With DFT-r2SCAN, we obtain for ordered Ba0.5Sr0.5TeO4 [#148] a volume of 17.0 Å³ per atom.
Calculations on Hf2MoN [#71] with DFT-HSE06 yield a volume of 16.1 Å³ per atom.